crystal	system	theory	remark	energy of the final state with respect to the neutral dangling bond plus free H<sub>2</sub> [eV]
unsaturated Si bond with three Si back-bonds near the SiO<sub>2</sub>/Si<sub>0.75</sub>Ge<sub>0.25</sub>(001) interface, Si<sub>0.75</sub>Ge<sub>0.25</sub> being strained to Si	0.8 Å into the Si0.75Ge0.25 from interface 2, total charge 0, reaction: Si• + H2 → Si-H + H	HSE06	one path at one site in one model; the released atom ends up bonded, not free; an end point may not be fully relaxed; the path dips below its end; this method missed its lab check	0.53